Calculated properties

clean Si(111)-2×2 with adatoms, reaction AsCl3(g) → AsCl2* + Cl* (dissociative adsorption; AsCl2 goes to the Si rest atom and Cl to the Si adatom) at an adatom and the nearest rest atom (bare Si and bare Si), 1.54 nm² cell by r2SCAN+rVV10 -> zero-point correction to E_ads before reaction 0.01 eV, zero-point correction to ΔE_rxn, from the separated reactants to the product 0.05 eV
Pca2_1 Hf₀.₅Zr₀.₅O₂ (100) slab in vacuum (6 cation layers), P ∥ c, alternating Hf/Zr planes, 1×2 supercell, unpassivated, 1 Mg_Hf + 1 V_O per 51 Å² cell, dopants in the subsurface cation layer of the face with the lower pre-doping vacuum level by r2SCAN on r2SCAN+rVV10 geometries (remark: the same calculation in r2SCAN+rVV10 missed its lab check; the doped film is only metastable with the dopants in the middle; includes a rearrangement of a face with the dopants in the middle) -> energy of segregation from the centre of the film (negative if favourable) -0.564 eV per Mg
uncovered (111) face of CoSi₂ with a terminal silicon–cobalt–silicon trilayer, surface Si atom (bonded to 3 Co and 2 Si, and to Cl and W of the adsorbate; level with the adsorbate-free surface's top heavy atom; one of 2 alike) beside intact adsorbed WCl5, surface coverage 0.91 nm⁻² by r2SCAN on r2SCAN+rVV10 geometries (remark: may be in another magnetic state; at best metastable, as a reacted form is lower) -> Bader charge on Si in the ground state 0.83 e, Bader charge of Si with the core hole (hole charge included) -0.09 e
HfO2 (Pca21), F on O's site next to Si on Hf's site, charge 0, spin 1/2, on the O site with 3 Hf at a mean 2.10 Å, about C1 symmetry, nucleus: O with 1 Si at 1.72 Å and 3 Hf at 2.27 to 2.33 Å, 1.72 Å from the atom with the most spin by r2SCAN on HSE06 geometries (remark: this charge is never the stable one; the electron may be partly the host's own; in a test radical the isotropic part was over 25% off the all-electron value) -> ¹⁷O hyperfine coupling (A_xx + A_yy + A_zz)/3 -59.1 MHz, ¹⁷O dipolar hyperfine coupling T (A∥ = a_iso + 2T) -7.84 MHz
the gas-phase dissociative electron attachment e⁻ + VCl3(NCO) → VCl2(NCO) + Cl⁻ by CCSD(T)//ωB97X-D3(BJ) (remark: not checked against measurements; some of this molecule's thresholds have a large triples correction) -> thermochemical threshold at 0 K -0.24 eV
initially bare amorphous InGaZnO₄ surface modified by 7.7 added HCl per nm², recoil ejection of GaCl from the surface, kick along the outward normal to the group GaCl as a whole with ligands that it shared with its neighbours, which has 3 Ga-O, 1 Ga-Cl and 1 Cl-Zn bonds to the surface and whose Ga lies 4.11 Å below the highest atom, 1.16 nm² cell at 0 K by RPBE on r2SCAN geometries (remark: not checked against measurements; a learned potential made the glass) -> unrelaxed removal energy of neutral GaCl (all atoms fixed) 6.67 eV
bare Ag(111) surface, ordered monolayer of the phosphonic acid C10H6F17O3P (R-PO(OH)2 → RPO3* + H2, R = 1H,1H,2H,2H-perfluorodecyl), grafting density 2.32 molecules/nm², 1 per simulation cell by r2SCAN+rVV10 on rev-vdW-DF2 geometries (remark: this kind of calculation missed its lab check; such changes were mostly too negative) -> work function change upon coating 1.91 eV
O_i near the a-HfO₂/a-SiO₂ interface, on the a-SiO₂ side, 4.0 Å from interface 1, bonds: 2 O at charge +2, 3 Hf at charge -2 by HSE06 hybrid DFT (remark: one site in one model; the defect moves or rebonds away from this site; its depth differs with its charge; this method missed its lab check) -> isotropic hyperfine coupling constant A_iso of the 17O nucleus with the most spin density, charge state -1 -65.0 MHz
clean Mo(110) surface, C atom (in C14H20HfO; bonded to H, 2 C and Hf, and to Mo of the surface) of reacted Hf(MeCp)2Me(OMe) (rearranged), surface coverage 0.65 nm⁻² by RPBE ΔSCF on r2SCAN+rVV10 geometries (remark: its lab check passed, but had no case like this; other products may be lower) -> C 1s core-level binding energy relative to E_F (calibrated against one experimental peak) 284.55 eV
amorphous In-Ga-Zn oxide (In:Ga:Zn = 2:1:1), 15 O atoms (those within 4 Å of the defect) at an O vacancy with one H 2.3 Å away (charge -1; as H on metal; the missing O was bonded to 1 In, 1 Ga and 1 Zn; the metals nearest to the vacant site are Ga at 1.6 Å, In at 1.8 Å, Zn at 2.6 Å, Zn at 2.9 Å and Ga at 3.4 Å) by r2SCAN meta-GGA (remark: not checked against measurements; a learned potential made the glass; metals trap two of the electrons, and in HSE06 such forms are almost never as stable as charge +1; without the cell's charged background, about 0.2 eV higher per unit of positive charge) -> average initial-state O 1s core-level binding energy shift relative to the same atoms in the defect-free structure -0.12 eV
an extra Li atom in amorphous W39Si23N38, relaxed from the largest voids, mean over sites by r2SCAN meta-GGA (remark: this method missed its lab check; a learned potential made the glass; the glass settled further at some sites; single hops understate the barrier to diffusion) -> minimum migration energy for one hop 0.74 eV, solution energy at the saddle point of the lowest-barrier hop, relative to bulk Li -0.60 eV
(3OH + H₂O)/AlN(0001) with one adsorbate on each top-layer Al, surface O atom (bonded to 2 H and Al; donating an H bond to Cl, donating an H bond to O; level with the adsorbate-free surface's top heavy atom) beside intact adsorbed BCl3, surface coverage 1.00 nm⁻² by r2SCAN ΔSCF on r2SCAN+rVV10 geometries (remark: its lab check passed, but had no case like this; the slab has an unscreened polarization field; the surface is metastable, as it has a lower form; the slab's own field lowers the top's lines by roughly 0.55 eV against the substrate's; a bond of the surface opens) -> O 1s BE (vs. E_vac of the adsorbate-free surface, one-point calibration to experiment) 538.17 eV
the gas-phase ligand exchange Ni(tmeda)Cl2 + Al(CH3)3 → Ni(tmeda)(CH3)Cl + Al(CH3)2Cl, tmeda: tetramethylethylenediamine by ωB97X-D3(BJ) -> length of the first reactant's nickel–chlorine bond undergoing reaction 2.21 angstrom, MBO of the reacting Ni–Cl bond in reactant 1 0.83, atomic charge of Ni in the first reactant from Hirshfeld population analysis 0.28 e, Al–C interatomic distance for the bond undergoing reaction in the second reactant 1.96 angstrom, Mayer bond order of the reacting Al-C bond in the second reactant 1.05, Hirshfeld charge at the Al center of the second reactant 0.59 e
near-interface V_N in a pseudomorphic Al₀.₅Ga₀.₅N/GaN(0001) heterostructure, 0.9 Å into GaN from interface 2, N-face GaN (000-1) / Al₀.₅Ga₀.₅N, mixed 1 Al, 3 Ga coordination by HSE06 hybrid DFT (remark: one site in one model; a metastable level; this method missed its lab check) -> vertical trap level above E_V of GaN, charge state +2 → +1 1.47 eV, relaxation energy after the vertical transition from charge +2 to +1 1.02 eV, vertical trap level above E_V of GaN, charge state +1 → +2 -0.43 eV, relaxation energy after the vertical transition from charge +1 to +2 0.87 eV, configuration-coordinate difference ΔQ between the +2 and +1 charge states 3.5 amu^½ Å
vacancy-compensated Tm-doped Pca2₁ HfO₂, Tm on 6.25% of cation sites and vacancies on 1.56% of O sites, cell and ions relaxed to zero stress, single Hf₃₀Tm₂O₆₃ SQS cell by r2SCAN meta-GGA (remark: not checked against measurements) -> Hill bulk modulus, B_H 215 GPa, G_VRH 109 GPa
layered hexagonal (held flat) GaN with Lu on 33.3% of the cation sites, clamped to the wurtzite phase's (0001) plane at -2% biaxial strain, one quasi-random Ga32Lu16N48 cell by r2SCAN+rVV10 -> mean Ga charge state from Bader partitioning, positive for electron loss 1.62 e, mean Lu charge state from Bader partitioning, positive for electron loss 1.94 e, mean N charge state from Bader partitioning, positive for electron loss -1.73 e